Simulation summary

With optB88-vdW, we obtain for Sc3CoAl3Sn2 [P31m] a density of states within about 0.4 eV of the Fermi level of 0.475 states/eV per atom.
With hybrid DFT (HSE06), we obtain for a substitutional Sb impurity at the Si site in MgCu2SiS2Se2 [Fmm2] (1 out of 4) a computed widest gap near the Fermi level of 1.161 eV and a computed gap between filled and empty levels of 0.000 eV.
Calculations on the (101) surface of NbPd [P4/mmm] (13.8 Å film) with SCAN+rVV10 yield a density of states within about 0.2 eV of the Fermi level of 0.837 states/eV per atom.
Calculations on a thin film exposing the (001) face of magnesium zirconium antimonide (MgZrSb) (slab thickness of about 7 Å, indexed in the ordered cell, Mg atoms nearest the surface replaced with Zn) with DFT (PBEsol) yield a mean distance to the nearest neighbour of 2.922 Å, a height between the outermost atoms of 4.381 Å and a distance from a replaced site to the nearest atom of the rest of the film of 2.848 Å.
Calculations on a (100) film of Ti2C (about 10 Å thick, with Cr for the outermost Ti) with hybrid DFT (HSE06) yield a computed band gap of 0.00 eV.
With DFT (PBEsol), we obtain for intermetallic CoCu3Al(110) surface [I4mm] (film 3.8 angstroms in thickness) a mean distance to the nearest neighbour of 2.377 Å, a distance between the film's outermost nuclei of 2.505 Å and a shortest distance between two atoms of 2.285 Å.
With optPBE-vdW, we obtain for the (110) surface of CaScSe2 [P4/mmm] (11.2 Å film) (remark: doubtful: it includes the strain energy of another functional's geometry) a surface energy of 0.50 J/m2.
With r²SCAN+rVV10, we obtain for a substitutional Fe impurity at the Cu site in copper aluminum telluride (CuAlTe2) [I-42d] (1 out of 8) (remark: doubtful: it includes the strain energy of another functional's geometry) a substitution energy of 0.95 eV.